B3LYP-D4/C-PCM with no outer waters run on hydrated C2H3N4⁻ ion in solution, singlet; ligand, in any protonation state: 3-amino-1,2,4-triazole finished: N–H bond length for the most positively charged H = 1.018 Å, ZPE = 166.2 kJ mol⁻¹
B3LYP-D4/C-PCM with no outer waters run on aqueous [Ir(NH3)6] complex with a net charge of +4, octahedrally coordinated, doublet spin state finished: N–H bond length for the most positively charged H = 1.031 Å, ZPE = 627.3 kJ mol⁻¹, harmonic wavenumber of the symmetric Ir–ligand stretch = 543 cm⁻¹, co-ordination number of the iridium centre = 6
B3LYP-D4/C-PCM with no outer waters run on [Cu(NH3)4]⁺(aq), four-coordinate tetrahedral, total spin 0 finished: N–H bond length for the most positively charged H = 1.023 Å, ZPE = 387.8 kJ mol⁻¹, harmonic wavenumber of the symmetric Cu–ligand stretch = 300 cm⁻¹, co-ordination number of the copper centre = 4